First-principles data

Calculations on ordered K$_{1.5}$Na$_{0.5}$MgSiO$_4$ [No. 29] with Slack's formula on r2SCAN+rVV10's elastic constants yield a Slack-model lattice thermal conductivity κ$_L$ at 300 K of 1.8 W m⁻¹ K⁻¹.